First-principles data

Crystal & Space group & System & Method & Remark & Result \\
\hline
amorphous gallium zinc oxide with an atomic Ga:Zn ratio of 1:5 & - & Zn atom (bonded to 4 O at 1.92 to 2.13 Å), pristine, quenched model 5 & LAK on r2SCAN geometries & such values missed their lab check; a learned potential made the glass & ⁶⁷Zn quadrupole coupling C_Q (eQV_zz/h) 29.6 MHz \\
ZnTe & F-43m & vacancy on Zn's site, charge -2, no free-carrier scattering, 1e20 defects/cm³ & r2SCAN + T-matrix and Boltzmann transport & this method missed its lab check on dopants that give free carriers; the defect's scattering is probably a little low; a lower structure may have been missed; this charge state may not be the stable one & loss of lattice thermal conductivity (LTC) at room temperature 44 %; added lattice thermal resistivity Δ(1/κL) at room temperature 43 m K/kW \\